Simulation summary

DFT-r2SCAN gives Ag6Ge6Sb5AsSe18(01-1) surface (P1, no. 1) a surface energy of 0.28 J/m2.